amorphous SiO<sub>2</sub> surface carrying 4.1 × 10¹⁴ OH/cm², band of the torsion of OH bonded to Si (the lower in wavenumber of 2 such; one mode per cell) at the reacting site after the step O-H* + SiMe3(OEt) → O-SiMe2(OEt)* + CH4, 1.5 nm² surface cell / PBEsol (remark: such values missed their lab check in r2SCAN+rVV10; one small patch, and a learned potential made the glass; the product may have lower forms) / harmonic normal-mode frequency 823 1/cm